Calculated properties

WN in P6_3mc / HISS+SOC / calculated VBM–CBM gap: 0.00 eV
TlScF6 in R-3 / HISS / calculated VBM–CBM gap: 7.49 eV
Ga2Se3 in I4_1md, (001) in-plane biaxial strain of -1.2% / HSE06 / calculated VBM–CBM gap: 2.78 eV; vs observed: unstrained Ga2Se3 (β, Cc): band gap 2.04 eV (77 K, indirect, electroabsorption)
YZn3Al2 in P6/mmm / HSE06 / calculated VBM–CBM gap: 0.00 eV
Mg2SiSe4 in I-42m / PBEsol / calculated VBM–CBM gap: 2.60 eV
Nowotny–Juza LiMgAs / DD-RSH-CAM / calculated VBM–CBM gap: 2.12 eV
CuPS in Pmn2_1 / HSE06 / calculated VBM–CBM gap: 0.00 eV
CuGaSe2 in P-4m2 / r2SCAN / calculated VBM–CBM gap: 0.23 eV; vs observed: CuGaSe2 (chalcopyrite, I-42d): band gap 1.72 eV
BaAlInO4 in P63 / HSE06 / calculated VBM–CBM gap: 4.06 eV
Ba3As2 in P-3m1 / B3PW91 (remark: doubtful) / calculated VBM–CBM gap: 1.07 eV
chalcopyrite ZnSiAs2, external pressure of 1 GPa / PBEsol+D3(BJ) / calculated VBM–CBM gap: 1.05 eV; vs observed: ZnSiAs2 (chalcopyrite, I-42d) at ambient pressure: band gap 1.7 eV (300 K, direct)
TiAuZnGa in Pmmm / vdW-DF / calculated VBM–CBM gap: 0.00 eV
YCoAl5 in P4/mmm, on the lattice of ScCoAl5 / HSE12s+SOC / calculated VBM–CBM gap: 0.00 eV
ordered Ca2Zn0.5Cd0.5As2 in Cm / r2SCAN / calculated VBM–CBM gap: 1.32 eV
CaCo2SiGe in I4mm / optPBE-vdW / calculated VBM–CBM gap: 0.00 eV
ordered BaAs0.5P3.5 in P1 / HSE06 / calculated VBM–CBM gap: 1.18 eV